Simulation summary

At the r2SCAN+rVV10 level, the ligand transfer F* + AlH(CH3)2 → H* + AlF(CH3)2, which hands H to a top Al atom (originally bonded to 2 O and 2 F) on F-covered amorphous Al2O3 (7.2 F atoms/nm²) (1.11 nm² supercell) (remark: not checked against measurements; one patch of a glass that a learned potential made; the surface is metastable, as it has a lower form) shows a ΔE_min of the bound states found relative to the separated reactants of -2.38 eV and a ΔE_r from the lowest-energy bound state found to the separated products of 2.24 eV.
At the RPBE//r2SCAN+rVV10 level, the ligand transfer F* + Ga(NMe2)3 → NMe2* + GaF(NMe2)2, which hands NMe2 to a top Zn atom (originally bonded to 4 F and 1 O) on fluorine-passivated wurtzite ZnO(10-10) with 11.9 fluorine atoms per nm² (1.34 nm² supercell) (remark: not checked against measurements; its electronic state is in doubt; the surface is metastable, as it has a lower form) shows a ΔE_min of the bound states found relative to the separated reactants of -0.61 eV and a ΔE_r from the lowest-energy bound state found to the separated products of 0.18 eV.
At the rev-vdW-DF2//r2SCAN+rVV10 level, the ligand transfer F* + Hhfac → hfac* + HF, which hands hfac to the added Hf atom (originally bonded to 6 F) on HfF4(100) carrying one additional HfF4 formula unit (1.52 nm² supercell) (remark: not checked against measurements) shows a ΔE_min of the bound states found relative to the separated reactants of -1.00 eV.